First-principles data

Formula	Space group	Case	Functional	Result
K2Te3	#62	shear strain of +2.4% between the [010] and [001] directions	PET-OMat-S (machine-learned potential)	E_strain 0.406 meV per atom; shear stress component 0.132 GPa
AlNbN2Br2	Pm	+0.5% biaxial strain in the (100) plane	PBE+D3(BJ)	E_strain 0.682 meV per atom; mean in-plane stress σ∥ (positive = tensile) 1.419 GPa